{"formula": "Ru(0001), with a quarter layer of O in hcp hollows (2×2)", "case": "C atom (bonded to 3 H and C; one of 2 alike) of intact adsorbed Ru(EtCp)2, coverage 0.99 per nm²", "xc": "r2SCAN on r2SCAN+rVV10 geometries", "ground-state QTAIM charge of C [e]": 0.03, "CLS_max − CLS_min for C 1s over like atoms (initial state) [eV]": 0.18}
{"formula": "hydroxylated monoclinic HfO2(-111) surface (2.3 terminal OH/nm², 2.3 bridging OH/nm²)", "case": "C atom (in C12H30HfN3; bonded to 3 H and C; one of 6 alike) of the adsorbed product of the step O-H* + Hf(NEt2)4 → O-Hf(NEt2)3* + HNEt2, coverage 0.76 per nm²", "xc": "r2SCAN on r2SCAN+rVV10 geometries", "remark": "the product may have lower forms", "ground-state QTAIM charge of C [e]": -0.02, "net Bader charge of the core-ionized carbon atom, core-hole charge included [e]": -1.12, "adsorbate Bader electron gain in the core-hole state (overstates charge transfer)": 0.14, "CLS_max − CLS_min for C 1s over like atoms (initial state) [eV]": 0.38}
{"formula": "silanol-terminated α-quartz SiO2(0001) slab (geminal SiOH: 9.7 nm⁻²)", "case": "C atom (bonded to 3 H and Al; one of 2 alike) of intact adsorbed AlMe2(OiPr), coverage 0.70 per nm²", "xc": "r2SCAN on r2SCAN+rVV10 geometries", "ground-state QTAIM charge of C [e]": -0.69, "net Bader charge of the core-ionized carbon atom, core-hole charge included [e]": -1.37, "adsorbate Bader electron gain in the core-hole state (overstates charge transfer)": 0.06}